{"formula": "ilmenite-type NaMgCl3", "xc": "PBEsol", "static k value": 6.3}
{"formula": "monoclinic La2O(IO3)(IO4)", "sg": "#7", "xc": "r²SCAN+rVV10", "static k value": 28.8}
{"formula": "tetragonal Mg2SnGeP4", "sg": "#82", "xc": "r²SCAN", "static k value": 10.7}
{"formula": "orthorhombic Ba4Pb3O10", "sg": "#64", "xc": "r²SCAN", "static k value": 24.4}
{"formula": "BaGa2Se4", "sg": "Cccm", "xc": "r²SCAN+rVV10", "static k value": 9.1}
{"formula": "tetragonal Ba2H2ICl", "sg": "#99", "xc": "r²SCAN+rVV10", "static k value": 8.7}
{"formula": "orthorhombic Li6MgBr6Cl2", "sg": "#44", "xc": "r²SCAN", "static k value": 13.5}
{"formula": "orthorhombic PaO(IO4)", "sg": "#19", "xc": "r²SCAN", "static k value": 45.0}
{"formula": "monoclinic LiBePdBr5", "sg": "#12", "xc": "r²SCAN+rVV10", "static k value": 6.5}
{"formula": "rhombohedral Ca2ScNbO6", "sg": "#146", "xc": "r²SCAN", "static k value": 26.5}
{"formula": "tetragonal RhTaO4", "sg": "#109", "xc": "r²SCAN", "static k value": 25.2}
{"formula": "orthorhombic FeTe2", "xc": "r²SCAN", "static k value": 26.9}